gallium nitride (GaN), pair made of oxygen on the nitrogen site and beryllium on the gallium site (ON–BeGa), trigonal C_3v center, charge q = 0
functional: RPBE at r²SCAN's lattice
mean separation of the defect's beryllium atom from 3 neighbouring nitrogen atoms: 1.745 angstrom
mean separation of the defect's oxygen atom from 3 neighbouring gallium atoms: 1.995 angstrom